- SrCuSeF in P4/nmm, Mg on Cu's site: HSE06 (+/0) charge transition level above the VBM 2.46 eV, donor ionization energy (+/0) 0.03 eV
- hafnium oxide HfO<sub>2</sub> in Pca2<sub>1</sub>, Ru at an interstitial site (Ru<sub>i</sub>): r2SCAN with HSE06 band edges (remark: further charges may be stable) number of unpaired spins in charge state +4 2, number of unpaired spins in charge state +3 1, number of unpaired spins in charge state +2 0.00, number of unpaired spins in charge state 0 0.00, number of unpaired spins in charge state -2 0.00
- titanium aluminum nitride Ti<sub>3</sub>AlN in Pm-3m, neutral Al vacancy (VAl), under aluminum-rich conditions: r²SCAN unrelaxed formation energy E<sub>f</sub> 3.01 eV, change in total magnetic moment 0.0 Bohr magnetons
- wurtzite AlN, complex formed by a B atom occupying an Al lattice site and an Al vacancy (BAl–VAl): r²SCAN (remark: B_Al–v_Al can rearrange into a lower defect) minimum energy found with respect to the nearest pair for charge -3 and defect–defect distance 4.37 Å 0.34 eV